According to RPBE on rescaled r²SCAN geometries, a freestanding [001]-oriented nanowire, 0.95 nm in diameter, of PtSi in No. 62 (wire stoichiometry Pt14Si14, 28 atoms in the 1D unit cell, temperature 300 K, axial current flow) (remark: not checked against measurements; partly reconstructed from the ideal cut) has a ballistic electrical conductance for a chemical potential shift of -0.2 eV of 1.80 G₀, a ballistic electrical conductance for a chemical potential shift of -0.1 eV of 1.26 G₀, a ballistic electrical conductance for a chemical potential shift of +0.1 eV of 2.71 G₀ and a ballistic electrical conductance for a chemical potential shift of +0.2 eV of 1.82 G₀.
According to r2SCAN, a freestanding [2-1-10]-oriented nanowire, 1.18 nm in diameter, of Al3Pt2 in No. 164 (wire stoichiometry Al17Pt12, 29 atoms in the 1D unit cell, temperature 300 K, axial current flow) (remark: not checked against measurements; partly reconstructed from the ideal cut) has a ballistic conductance of 5.43 G₀, a ballistic conductance normalised to cross-sectional area of 0.383 ×10¹⁵ S/m², an area-normalized ballistic conductance relative to bulk of 0.792 and a fraction of bulk conductivity at the same constant scattering time of 0.382.
At the RPBE on rescaled r²SCAN geometries level, a freestanding [110]-oriented nanowire, 1.18 nm in diameter, of Al3Os2 in No. 139 (wire stoichiometry Al21Os14, 35 atoms in the 1D unit cell, temperature 300 K, axial current flow) (remark: not checked against measurements; partly reconstructed from the ideal cut; its moments gain little, and may vanish with more k-points) shows a ballistic electrical conductance for a chemical potential shift of -0.2 eV of 5.97 G₀, a ballistic electrical conductance for a chemical potential shift of -0.1 eV of 5.19 G₀, a ballistic electrical conductance for a chemical potential shift of +0.1 eV of 5.21 G₀ and a ballistic electrical conductance for a chemical potential shift of +0.2 eV of 6.02 G₀.
At the r2SCAN level, a freestanding [110]-oriented nanowire, 0.78 nm in diameter, of TaN in No. 225 (wire stoichiometry Ta7N7, 14 atoms in the 1D unit cell, temperature 300 K, axial current flow) (remark: not checked against measurements; magnetic here, unlike the bulk, perhaps spuriously) shows a ballistic electrical conductance for a chemical potential shift of -0.2 eV of 2.48 G₀, a ballistic electrical conductance for a chemical potential shift of -0.1 eV of 2.48 G₀, a ballistic electrical conductance for a chemical potential shift of +0.1 eV of 2.17 G₀ and a ballistic electrical conductance for a chemical potential shift of +0.2 eV of 2.45 G₀.
At the RPBE on rescaled r²SCAN geometries level, a freestanding [2-1-10]-oriented nanowire, 1.6 nm in diameter, of IrAl3 in No. 194 (wire stoichiometry Al42Ir14, 56 atoms in the 1D unit cell, temperature 300 K, axial current flow) (remark: not checked against measurements; partly reconstructed from the ideal cut; a slightly lower magnetic state may exist) shows a ballistic conductance of 7.46 G₀, a ballistic conductance normalised to cross-sectional area of 0.282 ×10¹⁵ S/m², an area-normalized ballistic conductance relative to bulk of 1.09 and a fraction of bulk conductivity at the same constant scattering time of 0.690.
According to PBEsol on rescaled r²SCAN geometries, a freestanding [110]-oriented nanowire, 1.58 nm in diameter, of NbP in No. 109 (wire stoichiometry Nb29P29, 58 atoms in the 1D unit cell, temperature 300 K, axial current flow) (remark: not checked against measurements; partly reconstructed from the ideal cut; functionals differ widely on its moments) has a ballistic electrical conductance for a chemical potential shift of -0.2 eV of 4.70 G₀, a ballistic electrical conductance for a chemical potential shift of -0.1 eV of 5.40 G₀, a ballistic electrical conductance for a chemical potential shift of +0.1 eV of 4.85 G₀ and a ballistic electrical conductance for a chemical potential shift of +0.2 eV of 4.07 G₀.
At the r2SCAN level, a free-standing 0.6 nm diameter [100] nanowire of CoSi2 in Fm-3m (12 atoms per repeat, as Co4Si8, 300 K, current along the wire) (remark: not checked against measurements; partly reconstructed from the ideal cut; magnetic here, unlike the bulk, perhaps spuriously; another spin state competes; another spin state is nearly tied, and may conduct very differently; gapped, so only thermal carriers conduct and the value is very unsure) shows a ballistic conductance of 0.0335 G₀, a ballistic conductance normalised to cross-sectional area of 0.0092 ×10¹⁵ S/m², an area-normalized ballistic conductance relative to bulk of 0.0116 and a fraction of bulk conductivity at the same constant scattering time of 0.0017.
At the RPBE on rescaled r²SCAN geometries level, a free-standing 0.84 nm diameter [001] nanowire of RhSi in Pnma (26 atoms per repeat, as Rh13Si13, 300 K, current along the wire) (remark: not checked against measurements; partly reconstructed from the ideal cut) shows a ballistic electrical conductance for a chemical potential shift of -0.2 eV of 2.54 G₀, a ballistic electrical conductance for a chemical potential shift of -0.1 eV of 2.87 G₀, a ballistic electrical conductance for a chemical potential shift of +0.1 eV of 2.00 G₀ and a ballistic electrical conductance for a chemical potential shift of +0.2 eV of 1.21 G₀.
According to PBEsol, a freestanding [110]-oriented nanowire, 1.27 nm in diameter, of Co in No. 225 (30 atoms per unit cell, T = 300 K, transport along the wire axis) (remark: not checked against measurements) has a ballistic conductance of 20.2 G₀, a ballistic conductance normalised to cross-sectional area of 1.23 ×10¹⁵ S/m², an area-normalized ballistic conductance relative to bulk of 0.741, a fraction of bulk conductivity at the same constant scattering time of 0.781 and a relative contribution of the majority spin channel to the total ballistic conductance of 42 %.
According to RPBE on rescaled r²SCAN geometries, a freestanding [10-10]-oriented nanowire, 1.03 nm in diameter, of Al3Pd2 in No. 164 (wire stoichiometry Al22Pd16, 38 atoms in the 1D unit cell, temperature 300 K, axial current flow) (remark: not checked against measurements) has a ballistic electrical conductance for a chemical potential shift of -0.2 eV of 4.91 G₀, a ballistic electrical conductance for a chemical potential shift of -0.1 eV of 3.27 G₀, a ballistic electrical conductance for a chemical potential shift of +0.1 eV of 4.18 G₀ and a ballistic electrical conductance for a chemical potential shift of +0.2 eV of 4.97 G₀.
According to RPBE on rescaled r²SCAN geometries, a free-standing 0.57 nm diameter [111] nanowire of OsAl in Pm-3m (10 atoms per repeat, as Al5Os5, 300 K, current along the wire) (remark: not checked against measurements; partly reconstructed from the ideal cut; functionals differ widely on its moments) has a ballistic conductance of 2.21 G₀, a ballistic conductance normalised to cross-sectional area of 0.645 ×10¹⁵ S/m², an area-normalized ballistic conductance relative to bulk of 0.476, a fraction of bulk conductivity at the same constant scattering time of 0.206 and a relative contribution of the majority spin channel to the total ballistic conductance of 51 %.
At the RPBE on rescaled r²SCAN geometries level, a freestanding [100]-oriented nanowire, 0.94 nm in diameter, of Al2Pt in No. 225 (wire stoichiometry Al16Pt8, 24 atoms in the 1D unit cell, temperature 300 K, axial current flow) (remark: not checked against measurements) shows a ballistic electrical conductance for a chemical potential shift of -0.2 eV of 3.04 G₀, a ballistic electrical conductance for a chemical potential shift of -0.1 eV of 3.96 G₀, a ballistic electrical conductance for a chemical potential shift of +0.1 eV of 6.65 G₀ and a ballistic electrical conductance for a chemical potential shift of +0.2 eV of 6.96 G₀.
At the r2SCAN level, a free-standing 0.62 nm diameter [100] nanowire of Al3Zr in I4/mmm (D023 structure, 7 atoms per repeat, as Al5Zr2, 300 K, current along the wire) (remark: not checked against measurements; magnetic here, unlike the bulk, perhaps spuriously) shows a ballistic electrical conductance for a chemical potential shift of -0.2 eV of 2.74 G₀, a ballistic electrical conductance for a chemical potential shift of -0.1 eV of 3.46 G₀, a ballistic electrical conductance for a chemical potential shift of +0.1 eV of 3.89 G₀ and a ballistic electrical conductance for a chemical potential shift of +0.2 eV of 3.49 G₀.
At the r2SCAN level, a freestanding [110]-oriented nanowire, 0.79 nm in diameter, of OsSi in No. 221 (wire stoichiometry Os8Si8, 16 atoms in the 1D unit cell, temperature 300 K, axial current flow) (remark: not checked against measurements; magnetic here, unlike the bulk, perhaps spuriously) shows a ballistic electrical conductance for a chemical potential shift of -0.2 eV of 5.66 G₀, a ballistic electrical conductance for a chemical potential shift of -0.1 eV of 5.36 G₀, a ballistic electrical conductance for a chemical potential shift of +0.1 eV of 5.34 G₀ and a ballistic electrical conductance for a chemical potential shift of +0.2 eV of 5.14 G₀.
According to PBEsol on rescaled r²SCAN geometries, a freestanding [110]-oriented nanowire, 2.05 nm in diameter, of Au in No. 225 (55 atoms per unit cell, T = 300 K, transport along the wire axis) (remark: not checked against measurements) has a ballistic conductance of 37.0 G₀, a ballistic conductance normalised to cross-sectional area of 0.885 ×10¹⁵ S/m², an area-normalized ballistic conductance relative to bulk of 0.964 and a fraction of bulk conductivity at the same constant scattering time of 0.841.
At the RPBE on rescaled r²SCAN geometries level, a freestanding [0001]-oriented nanowire, 0.46 nm in diameter, of Re in No. 194 (5 atoms per unit cell, T = 300 K, transport along the wire axis) (remark: not checked against measurements; the relaxation wasn't fully converged; very sensitive to the Fermi level) shows a ballistic electrical conductance for a chemical potential shift of -0.2 eV of 1.48 G₀, a ballistic electrical conductance for a chemical potential shift of -0.1 eV of 0.766 G₀, a ballistic electrical conductance for a chemical potential shift of +0.1 eV of 2.18 G₀ and a ballistic electrical conductance for a chemical potential shift of +0.2 eV of 3.21 G₀.